Simulation summary

RPBE gives Nb at the Σ3 (111)[1-10] symmetric tilt grain boundary in bcc Mo (one solute atom per 0.69 nm²) (remark: the same calculation in r2SCAN missed its lab check) a segregation energy from a substitutional site in bulk Mo (negative if bound) (most stable site) of -0.05 eV.